Calculated properties

- MnRhIr₂Si₂ (space group P2₁/m): r²SCAN bulk modulus B 204 GPa
- LiBe3BO5 (space group P1): r²SCAN modulus of rigidity (G) 144.3 GPa, tensile modulus 349 GPa
- Sr3GeO5 (space group I4cm): r²SCAN ρ 5.18 g/cm^3, decomposition energy (negative if stable) 24 meV atom⁻¹, cohesive energy of the solid 5.38 eV/atom
- Y₂Fe₂Co₉Ni₆ (space group R3̄m): r²SCAN ΔEf -0.16 eV/atom